First-principles data

amorphous S0.47Sb0.4Se0.13 by r2SCAN with HSE06's shift (remark: a learned potential made the glass) -> index of refraction (n) for 1550 nm light 2.843